compound	system	theory	remark	electron affinity χ [eV]
W₂MoS₃Se₃	2D sheet, +3% biaxial strain in its plane	PBE0@PBE	doubtful	3.55
BiSbS3	sheet, -1.6% biaxial strain in its plane	LDA	doubtful	5.24
ZrS₂	2D sheet, +4% uniaxial strain along a shortest lattice vector	PBE	-	5.21
Sb2SeTe2	sheet, +1.2% biaxial strain in its plane	r2SCAN+D3(BJ)	doubtful	4.21